{"compound": "Mg2In5Bi", "space_group": "Pbam", "system": "(100) surface, 16.9 Å film", "method": "BEEF-vdW", "remark": "doubtful: it includes the strain energy of another functional's geometry", "γ_surf [J/m2]": 0.4}
{"compound": "ZrCu2Ga", "space_group": "#225", "system": "(110) face, 4.3 Å thick layer", "method": "GGA-PBEsol", "γ_surf [J/m2]": 1.7}